DFT results

formula	space group	method	crystallographic density D_x [g cm⁻³]	energy above the convex hull of competing phases [meV per atom]	energy of cohesion [eV per atom]
orthorhombic CuC4N3	Fdd2	r²SCAN	1.45	428	5.67